{"compound": "Bi5Ni2Ba12Te", "space_group": "Pm", "method": "r²SCAN+rVV10", "largest atom-resolved magnetic moment [μB]": 0.59, "saturation magnetization [T]": 0.04, "modulus of the electron spin polarization P(EF) [%]": 56, "energy gain of the FM state over the most stable alternative spin configuration [meV per magnetic atom]": 4}
{"compound": "V2Al3Lu3O12", "space_group": "Ia-3d", "method": "r2SCAN meta-GGA", "remark": "the magnetic order is undecided", "largest atom-resolved magnetic moment [μB]": 1.54, "saturation magnetization [T]": 0.21, "energy gain of the FM state over the most stable alternative spin configuration [meV per magnetic atom]": 1}
{"compound": "InWO4", "space_group": "Cmmm", "method": "r²SCAN+U", "remark": "the magnetic order is undecided", "largest atom-resolved magnetic moment [μB]": 0.45, "saturation magnetization [T]": 0.16, "energy gain of the FM state over the most stable alternative spin configuration [meV per magnetic atom]": 0.0}
{"compound": "AgGd15Ca8O32", "space_group": "C2/m", "method": "r2SCAN meta-GGA", "remark": "the magnetic order is undecided", "largest atom-resolved magnetic moment [μB]": 6.85, "saturation magnetization [T]": 0.09, "energy gain of the FM state over the most stable alternative spin configuration [meV per magnetic atom]": -4}